monoclinic NaLi₂V₃O₆ (space group #8) by PET-OMAD-S (machine-learned potential) → lowest optical phonon frequency at Γ (imaginary shown as negative) 219.7 cm⁻¹
hexagonal LuHBr₂ (space group #194) by MACE-MPA-0 (machine-learned potential) (remark: doubtful: it includes the strain energy of another functional's geometry) → formation energy from the elements -1.66 eV/atom